Computed values

* K3Cl2I [P-6m2]: HSE06@PBE computed E_g (direct) 4.456 eV
* rubidium tin tribromide [Pm-3m], +0.5% biaxial strain in the (111) plane: GW (G₀W₀@PBE) computed E_g (direct) 1.238 eV